r²SCAN gives Ti4Ru5Sn(110) surface (space group P4/mmm, No. 123) (slab thickness = 6.5 Å) a density of states N(E) averaged over approximately EF ± 0.2 eV of 0.696 states/eV per atom. r²SCAN+D3(BJ)-ATM gives Y2CuAl3(11-20) surface (space group P3m1, No. 156) (slab thickness = 8.9 Å) a density of states N(E) averaged over approximately EF ± 0.2 eV of 0.663 states/eV per atom. rev-vdW-DF2 gives a two-dimensional (2D) nanosheet of Hf2Zr3Se4Te6 (space group Cm, No. 8) (2 monolayers) a density of states N(E) averaged over approximately EF ± 0.2 eV of 0.194 states/eV per atom. PBEsol gives ZrTa2N(100) surface (space group P4/nmm, No. 129) (slab thickness = 9.9 Å) a density of states N(E) averaged over approximately EF ± 0.2 eV of 0.688 states/eV per atom. PBEsol predicts that ScPd6Ga2(010) surface (space group C2/m, No. 12) (slab thickness = 4.5 Å) has a density of states N(E) averaged over approximately EF ± 0.2 eV of 0.343 states/eV per atom. r²SCAN predicts that MgTi4O8(001) surface (space group F-43m, No. 216) (slab thickness = 12.6 Å) has a density of states N(E) averaged over approximately EF ± 0.2 eV of 0.394 states/eV per atom. r²SCAN+D3(BJ)-ATM+SOC gives the (001) surface of Nb2VC2 (space group C2/m) (11.0 Å film) a density of states N(E) averaged over approximately EF ± 0.2 eV of 0.592 states/eV per atom. r²SCAN predicts that a slab cut parallel to the (101) plane of Ta5W4Zn (approximately 13 Å thick, {510} in cubic notation, with hafnium replacing the outermost tantalum) has a density of states N(E) averaged over approximately EF ± 0.2 eV of 0.662 states/eV per atom. HSE06 predicts that the (100) surface of ZrTiAg (space group I4mm) (9.3 Å film) has a density of states N(E) averaged over approximately EF ± 0.2 eV of 0.605 states/eV per atom. HSE06 gives Y2AsSb(11-20) surface (space group P6_3/mmc, No. 194) (slab thickness = 10.4 Å) a density of states N(E) averaged over approximately EF ± 0.2 eV of 0.076 states/eV per atom. HSEsol predicts that Ir4Cu(101) surface (space group I4/m, No. 87) (slab thickness = 6.4 Å) has a density of states N(E) averaged over approximately EF ± 0.2 eV of 0.670 states/eV per atom. HSE06 predicts that Ti5MoRu4(110) surface (space group P4/mmm, No. 123) (slab thickness = 8.6 Å) has a density of states N(E) averaged over approximately EF ± 0.2 eV of 0.565 states/eV per atom.